Calculated properties

rubidium copper iodide Rb₃CuI₂ in No. 71, at the lattice parameters of Rb₃AuI₂ by HSE03 (remark: without LO-TO splitting) → highest zone-center phonon frequency 77 cm⁻¹
CuC₂N₂S₂ in No. 2 by r2SCAN+D3(BJ) (remark: not the ground state; without LO-TO splitting) → highest zone-center phonon frequency 2177 cm⁻¹
hexagonal SnNi₃, +1.6% (101̄0) biaxial strain by HSE06 hybrid DFT (remark: without LO-TO splitting) → highest zone-center phonon frequency 256 cm⁻¹
AuInSn in F-43m by DFT-LDA (remark: without LO-TO splitting) → highest zone-center phonon frequency 120 cm⁻¹
Cs2MoF5 in P4/mmm, -0.75% biaxial strain in the (001) plane by PET-OMat-S (machine-learned potential) (remark: not the ground state; without LO-TO splitting) → highest zone-center phonon frequency 494 cm⁻¹
SrLaAg2Ge2 in P-3m1 by SevenNet-0 (machine-learned potential) (remark: without LO-TO splitting) → highest zone-center phonon frequency 149 cm⁻¹
B2 potassium hydride, -2.4% (001) biaxial strain by HSE06 hybrid DFT (remark: without LO-TO splitting) → highest zone-center phonon frequency 446 cm⁻¹
chalcopyrite zinc tin diarsenide, ε_[001] = -1.6%, uniaxial by r2SCAN meta-GGA (remark: without LO-TO splitting) → highest zone-center phonon frequency 237 cm⁻¹
iron platinum rhodium germanide FePtRhGe in No. 216 by r2SCAN meta-GGA (remark: without LO-TO splitting) → highest zone-center phonon frequency 205 cm⁻¹
Sn2TiS5Se in Cm by rVV10 (remark: without LO-TO splitting) → highest zone-center phonon frequency 325 cm⁻¹
B11 AgTi in No. 129, ε_[110] = +2.4%, uniaxial by MACE-MPA-0 (machine-learned potential) (remark: without LO-TO splitting) → highest zone-center phonon frequency 280 cm⁻¹
indium tantalum niobium oxide In₂TaNbO₈ in No. 3, -1.5% (010) biaxial strain by r2SCAN meta-GGA (remark: without LO-TO splitting) → highest zone-center phonon frequency 828 cm⁻¹
I₈BrCl₃ in No. 1, -1.5% (100) biaxial strain by rVV10 (remark: without LO-TO splitting) → highest zone-center phonon frequency 287 cm⁻¹
ordered ZnS₀.₇₅Se₀.₂₅ in No. 160 by GGA-PBEsol (remark: without LO-TO splitting) → highest zone-center phonon frequency 334 cm⁻¹
Pt2CuAl in P4/mmm by PET-OMAD-S (machine-learned potential) (remark: without LO-TO splitting) → highest zone-center phonon frequency 260 cm⁻¹
Cd2Zn3S4Se in Imm2 by GGA-PBEsol (remark: without LO-TO splitting) → highest zone-center phonon frequency 312 cm⁻¹
titanium selenide Ti₂Se₃ in No. 167, +1% (0001) biaxial strain by r2SCAN meta-GGA (remark: without LO-TO splitting) → highest zone-center phonon frequency 321 cm⁻¹
NbNi₂Cu intermetallic in No. 139 by MACE-MPA-0 (machine-learned potential) (remark: without LO-TO splitting) → highest zone-center phonon frequency 245 cm⁻¹
TiMo₇ intermetallic in No. 123 by SevenNet-l3i5 (machine-learned potential) (remark: without LO-TO splitting) → highest zone-center phonon frequency 213 cm⁻¹
GaBa₂SbO₆ in No. 225 by HSE06 hybrid DFT (remark: without LO-TO splitting) → highest zone-center phonon frequency 750 cm⁻¹
La₂CF₂ in No. 164 by r2SCAN meta-GGA (remark: without LO-TO splitting) → highest zone-center phonon frequency 470 cm⁻¹
In3GaP3Sb in R3m by MACE-MPA-0 (machine-learned potential) (remark: without LO-TO splitting) → highest zone-center phonon frequency 333 cm⁻¹
BaMgAs2 in P-6m2 by PET-OMAD-S (machine-learned potential) (remark: without LO-TO splitting) → highest zone-center phonon frequency 230 cm⁻¹
BaMgAl3 in I-4m2, +2% uniaxial strain along [100], other dimensions held by HSE06 hybrid DFT (remark: without LO-TO splitting) → highest zone-center phonon frequency 311 cm⁻¹
GaAlIn₂B₂As₆ in No. 1, at the lattice parameters of In₂AlGaB₂P₆ by r2SCAN meta-GGA (remark: without LO-TO splitting) → highest zone-center phonon frequency 701 cm⁻¹
Al₃GaB₂P₆ in No. 156 by GGA-PBEsol (remark: without LO-TO splitting) → highest zone-center phonon frequency 749 cm⁻¹
Nb₃TaCN in No. 8 by GGA-PBEsol (remark: without LO-TO splitting) → highest zone-center phonon frequency 692 cm⁻¹
ZrNbCN in No. 160 by PET-OMat-S (machine-learned potential) (remark: without LO-TO splitting) → highest zone-center phonon frequency 602 cm⁻¹
ordered InP₀.₂₅Sb₀.₇₅ in No. 38 by r2SCAN meta-GGA (remark: without LO-TO splitting) → highest zone-center phonon frequency 278 cm⁻¹
ScB₄N₅ in No. 119 by GGA-PBEsol (remark: without LO-TO splitting) → highest zone-center phonon frequency 1112 cm⁻¹
MgYAu₄ intermetallic in No. 216 by PET-OMat-S (machine-learned potential) (remark: without LO-TO splitting) → highest zone-center phonon frequency 211 cm⁻¹
MgAgPdAu intermetallic in No. 47 by PET-OMAD-S (machine-learned potential) (remark: without LO-TO splitting) → highest zone-center phonon frequency 240 cm⁻¹